Simulation summary

[r2SCAN molecular dynamics] clean Pt(111), one impact of a neutral 6.8 eV Xe atom, approach at 45° from perpendicular, extrapolated incoming path passing two first-layer Pt atoms at 1.40 and 1.12 Å, target temperature 0 K, depth increasing inward from the highest host atom (remark: one trajectory, not a mean): substrate kinetic energy Ek at 400.8 fs = 1.52 eV
[r2SCAN molecular dynamics] graphite(0001) surface, one impact of a neutral 14 eV Ar atom, approach at 60° from perpendicular, extrapolated incoming path passing two first-layer C atoms at 1.79 and 1.37 Å, target temperature 0 K, depth increasing inward from the highest host atom (remark: one trajectory, not a mean): substrate kinetic energy Ek at 1.3 fs = 0.00 eV, substrate kinetic energy Ek at 9.2 fs = 0.00 eV, substrate kinetic energy Ek at 17.1 fs = 0.01 eV, substrate kinetic energy Ek at 25.1 fs = 0.04 eV, substrate kinetic energy Ek at 33.3 fs = 0.17 eV, substrate kinetic energy Ek at 42 fs = 0.77 eV
[r2SCAN molecular dynamics] bare W(100), one impact of a neutral 25 eV He atom, incident along the normal, on a line that passes 1.41 Å from W at the top and 1.74 Å from W at the top, slab at 0 K, depths below the host's highest atom, negative above it (remark: one trajectory, not a mean): substrate kinetic energy Ek at 12.4 fs = 0.15 eV, substrate kinetic energy Ek at 13.4 fs = 0.43 eV, substrate kinetic energy Ek at 21.9 fs = 2.70 eV, substrate kinetic energy Ek at 29.8 fs = 4.10 eV, substrate kinetic energy Ek at 34.1 fs = 3.67 eV, substrate kinetic energy Ek at 40.3 fs = 2.95 eV
[r2SCAN molecular dynamics] adsorbate-free buckled-dimer Si(100)-p(2×2) surface, one impact of a neutral 35 eV Ar atom, perpendicular incidence, nominal impact point 0.1 Å from the topmost Si, incidence axis 0.10 Å from Si in the top layer and 1.82 Å from Si 1.4 Å below that layer, Ts = 0 K, depth zero at the host's topmost atom and increasing into the bulk (remark: one trajectory, not a mean): substrate kinetic energy Ek at 81.6 fs = 17.22 eV, substrate kinetic energy Ek at 162.9 fs = 8.60 eV, substrate kinetic energy Ek at 240 fs = 8.09 eV, substrate kinetic energy Ek at 296.8 fs = 7.66 eV, substrate kinetic energy Ek at 350.8 fs = 7.72 eV, substrate kinetic energy Ek at 392.8 fs = 8.07 eV